Relaxed structures from a DFT study of Ni2Si (Pnma); Co2Si-type structure, axes b < a < c, in shear on (010) along [100]

They can include metastable forms, forms that only their symmetry keeps from distorting, and reference structures, such as a clean host or a free molecule. Many lattices were held, and may come from another functional.

The crystal (Ni2Si), relaxed in r2SCAN with its shear strain held at 1.4% and its other strains free:
{"group": "P2_1/c", "cell": {"a": 3.697, "b": 7.002, "c": 4.935, "beta": 90.8}, "sites": [["Ni", "4e", 0.2481, 0.2054, 0.9576], ["Ni", "4e", 0.2523, 0.5599, 0.8296], ["Si", "4e", 0.2492, 0.6145, 0.2898]]}

The crystal (Ni2Si), relaxed in r2SCAN with its shear strain held at 3.5% and its other strains free:
{"group": "P2_1/c", "cell": {"a": 3.704, "b": 6.998, "c": 4.931, "beta": 92.0}, "sites": [["Ni", "4e", 0.2457, 0.206, 0.4586], ["Ni", "4e", 0.2555, 0.5603, 0.3287], ["Si", "4e", 0.2479, 0.6137, 0.7899]]}

The crystal (Ni2Si), relaxed in r2SCAN with its shear strain held at 7% and its other strains free:
{"group": "P2_1/c", "cell": {"a": 3.735, "b": 6.978, "c": 4.918, "beta": 93.97}, "sites": [["Ni", "4e", 0.2397, 0.2087, 0.9634], ["Ni", "4e", 0.2619, 0.562, 0.8249], ["Si", "4e", 0.2462, 0.6104, 0.2901]]}

The crystal (Ni2Si), relaxed in r2SCAN with its shear strain held at 10.5% and its other strains free:
{"group": "P2_1/c", "cell": {"a": 3.778, "b": 6.941, "c": 4.913, "beta": 95.9}, "sites": [["Ni", "4e", 0.2334, 0.2113, 0.9694], ["Ni", "4e", 0.2693, 0.5648, 0.8204], ["Si", "4e", 0.244, 0.6058, 0.2894]]}

The crystal (Ni2Si), relaxed in r2SCAN with its shear strain held at 17.5% and its other strains free:
{"group": "P2_1/c", "cell": {"a": 3.913, "b": 6.791, "c": 4.912, "beta": 99.51}, "sites": [["Ni", "4e", 0.2135, 0.0754, 0.6917], ["Ni", "4e", 0.2891, 0.7201, 0.5068], ["Si", "4e", 0.262, 0.0881, 0.2174]]}

The crystal (Ni2Si), relaxed in r2SCAN with its shear strain held at 12.25% and its other strains free:
{"group": "P2_1/c", "cell": {"a": 3.806, "b": 6.911, "c": 4.911, "beta": 96.83}, "sites": [["Ni", "4e", 0.2281, 0.2132, 0.4746], ["Ni", "4e", 0.2739, 0.5668, 0.3171], ["Si", "4e", 0.2429, 0.6023, 0.7882]]}

The crystal (Ni2Si), relaxed in r2SCAN with its shear strain held at 11.37% and its other strains free:
{"group": "P2_1/c", "cell": {"a": 3.792, "b": 6.923, "c": 4.913, "beta": 96.36}, "sites": [["Ni", "4e", 0.2299, 0.2124, 0.9729], ["Ni", "4e", 0.2721, 0.566, 0.8185], ["Si", "4e", 0.2435, 0.6037, 0.2886]]}

The crystal (Ni2Si), relaxed in r2SCAN with its shear strain held at 15.75% and its other strains free:
{"group": "P2_1/c", "cell": {"a": 3.87, "b": 6.839, "c": 4.913, "beta": 98.65}, "sites": [["Ni", "4e", 0.218, 0.217, 0.9859], ["Ni", "4e", 0.2821, 0.572, 0.8118], ["Si", "4e", 0.24, 0.594, 0.2848]]}

The crystal (Ni2Si), relaxed in r2SCAN with its shear strain held at 14% and its other strains free:
{"group": "P2_1/c", "cell": {"a": 3.836, "b": 6.874, "c": 4.913, "beta": 97.75}, "sites": [["Ni", "4e", 0.2231, 0.2153, 0.9802], ["Ni", "4e", 0.278, 0.5692, 0.8143], ["Si", "4e", 0.2416, 0.5982, 0.2868]]}

The crystal (Ni2Si), relaxed in r2SCAN with its shear strain held at 13.11% and its other strains free:
{"group": "P2_1/c", "cell": {"a": 3.819, "b": 6.898, "c": 4.911, "beta": 97.29}, "sites": [["Ni", "4e", 0.2262, 0.2139, 0.4765], ["Ni", "4e", 0.2756, 0.5676, 0.3161], ["Si", "4e", 0.2424, 0.6008, 0.7878]]}

The crystal (Ni2Si), relaxed in PBEsol with its shear strain held at 1.4% and its other strains free:
{"group": "P2_1/c", "cell": {"a": 3.704, "b": 7.01, "c": 4.92, "beta": 90.8}, "sites": [["Ni", "4e", 0.2475, 0.0603, 0.6716], ["Ni", "4e", 0.2518, 0.7075, 0.5421], ["Si", "4e", 0.251, 0.1133, 0.2083]]}

The crystal (Ni2Si), relaxed in PBEsol with its shear strain held at 3.5% and its other strains free:
{"group": "P2_1/c", "cell": {"a": 3.713, "b": 7.002, "c": 4.916, "beta": 92.0}, "sites": [["Ni", "4e", 0.245, 0.2081, 0.4593], ["Ni", "4e", 0.2562, 0.5609, 0.3273], ["Si", "4e", 0.2478, 0.6123, 0.7917]]}

The crystal (Ni2Si), relaxed in PBEsol with its shear strain held at 7% and its other strains free:
{"group": "P2_1/c", "cell": {"a": 3.742, "b": 6.979, "c": 4.908, "beta": 93.97}, "sites": [["Ni", "4e", 0.2369, 0.0625, 0.176], ["Ni", "4e", 0.2606, 0.7099, 0.0364], ["Si", "4e", 0.2545, 0.1094, 0.7087]]}

The crystal (Ni2Si), relaxed in PBEsol with its shear strain held at 10.5% and its other strains free:
{"group": "P2_1/c", "cell": {"a": 3.786, "b": 6.939, "c": 4.906, "beta": 95.89}, "sites": [["Ni", "4e", 0.2323, 0.2124, 0.4704], ["Ni", "4e", 0.2712, 0.5651, 0.3191], ["Si", "4e", 0.2429, 0.605, 0.7897]]}

The crystal (Ni2Si), relaxed in PBEsol with its shear strain held at 14% and its other strains free:
{"group": "P2_1/c", "cell": {"a": 3.843, "b": 6.88, "c": 4.904, "beta": 97.75}, "sites": [["Ni", "4e", 0.2195, 0.0693, 0.6871], ["Ni", "4e", 0.2765, 0.7157, 0.5202], ["Si", "4e", 0.2607, 0.0983, 0.2136]]}

The crystal (Ni2Si), relaxed in PBEsol with its shear strain held at 17.5% and its other strains free:
{"group": "P2_1/c", "cell": {"a": 3.912, "b": 6.811, "c": 4.9, "beta": 99.53}, "sites": [["Ni", "4e", 0.212, 0.0742, 0.692], ["Ni", "4e", 0.2863, 0.7192, 0.5094], ["Si", "4e", 0.2642, 0.0901, 0.2175]]}

The crystal (Ni2Si), relaxed in PBEsol with its shear strain held at 21% and its other strains free:
{"group": "P2_1/c", "cell": {"a": 3.99, "b": 6.73, "c": 4.895, "beta": 101.24}, "sites": [["Ni", "4e", 0.2081, 0.078, 0.1945], ["Ni", "4e", 0.2974, 0.724, 0.9984], ["Si", "4e", 0.265, 0.0816, 0.7191]]}

The crystal (Ni2Si), relaxed in PBEsol with its shear strain held at 24.5% and its other strains free:
{"group": "P2_1/c", "cell": {"a": 4.083, "b": 6.633, "c": 4.89, "beta": 102.84}, "sites": [["Ni", "4e", 0.2062, 0.0819, 0.6954], ["Ni", "4e", 0.3106, 0.731, 0.4853], ["Si", "4e", 0.2636, 0.0724, 0.2186]]}

The crystal (Ni2Si), relaxed in PBEsol with its shear strain held at 22.75% and its other strains free:
{"group": "P2_1/c", "cell": {"a": 4.035, "b": 6.683, "c": 4.893, "beta": 102.05}, "sites": [["Ni", "4e", 0.2071, 0.08, 0.6951], ["Ni", "4e", 0.3037, 0.7272, 0.492], ["Si", "4e", 0.2645, 0.077, 0.2193]]}

The crystal (Ni2Si), relaxed in PBEsol with its shear strain held at 19.71% and its other strains free:
{"group": "P2_1/c", "cell": {"a": 3.959, "b": 6.763, "c": 4.896, "beta": 100.62}, "sites": [["Ni", "4e", 0.2092, 0.0766, 0.6939], ["Ni", "4e", 0.2929, 0.722, 0.5028], ["Si", "4e", 0.265, 0.085, 0.2187]]}

The crystal (Ni2Si), relaxed in RPBE with its shear strain held at 1.4% and its other strains free:
{"group": "P2_1/c", "cell": {"a": 3.757, "b": 7.117, "c": 5.072, "beta": 90.8}, "sites": [["Ni", "4e", 0.2477, 0.0605, 0.669], ["Ni", "4e", 0.2519, 0.7029, 0.5399], ["Si", "4e", 0.2509, 0.1148, 0.2144]]}

The crystal (Ni2Si), relaxed in RPBE with its shear strain held at 3.5% and its other strains free:
{"group": "P2_1/c", "cell": {"a": 3.766, "b": 7.114, "c": 5.067, "beta": 92.0}, "sites": [["Ni", "4e", 0.2452, 0.2034, 0.961], ["Ni", "4e", 0.2557, 0.5608, 0.8301], ["Si", "4e", 0.2478, 0.614, 0.2858]]}

The crystal (Ni2Si), relaxed in RPBE with its shear strain held at 7% and its other strains free:
{"group": "P2_1/c", "cell": {"a": 3.797, "b": 7.099, "c": 5.05, "beta": 93.97}, "sites": [["Ni", "4e", 0.2397, 0.2055, 0.4647], ["Ni", "4e", 0.2621, 0.5623, 0.3267], ["Si", "4e", 0.2456, 0.6112, 0.7863]]}

The crystal (Ni2Si), relaxed in RPBE with its shear strain held at 10.5% and its other strains free:
{"group": "P2_1/c", "cell": {"a": 3.844, "b": 7.064, "c": 5.036, "beta": 95.89}, "sites": [["Ni", "4e", 0.2325, 0.2087, 0.471], ["Ni", "4e", 0.27, 0.5649, 0.3215], ["Si", "4e", 0.2433, 0.6064, 0.786]]}

The crystal (Ni2Si), relaxed in RPBE with its shear strain held at 14% and its other strains free:
{"group": "P2_1/c", "cell": {"a": 3.902, "b": 7.009, "c": 5.028, "beta": 97.75}, "sites": [["Ni", "4e", 0.2234, 0.2122, 0.4801], ["Ni", "4e", 0.2791, 0.5692, 0.3157], ["Si", "4e", 0.24, 0.5994, 0.7839]]}

The crystal (Ni2Si), relaxed in RPBE with its shear strain held at 21% and its other strains free:
{"group": "P2_1/c", "cell": {"a": 4.056, "b": 6.857, "c": 5.01, "beta": 101.21}, "sites": [["Ni", "4e", 0.2017, 0.2209, 0.0013], ["Ni", "4e", 0.2923, 0.5787, 0.8073], ["Si", "4e", 0.2348, 0.5819, 0.2786]]}

The crystal (Ni2Si), relaxed in RPBE with its shear strain held at 24.5% and its other strains free:
{"group": "P2_1/c", "cell": {"a": 4.19, "b": 6.727, "c": 4.981, "beta": 102.69}, "sites": [["Ni", "4e", 0.1824, 0.231, 0.016], ["Ni", "4e", 0.2999, 0.5855, 0.8029], ["Si", "4e", 0.231, 0.5683, 0.277]]}

The crystal (Ni2Si), relaxed in RPBE with its shear strain held at 17.5% and its other strains free:
{"group": "P2_1/c", "cell": {"a": 3.971, "b": 6.943, "c": 5.022, "beta": 99.53}, "sites": [["Ni", "4e", 0.2136, 0.2156, 0.9901], ["Ni", "4e", 0.287, 0.574, 0.8104], ["Si", "4e", 0.2365, 0.5914, 0.2804]]}
